Simulation summary

According to r2SCAN+rVV10, an isolated Al adatom on Cu(111) under 3% biaxial compressive strain has a minimum adatom–Cu distance at the TS of the lowest-barrier hop of 2.36 angstrom, a height above the topmost atom of the clean surface at the saddle point of the lowest-barrier hop of 1.90 angstrom, a QTAIM (Bader) charge at the saddle point of the lowest-barrier hop of 0.88 e and a magnitude of the adatom's Hirshfeld spin moment at the transition state of the lowest-barrier hop of 0.00 Bohr magnetons.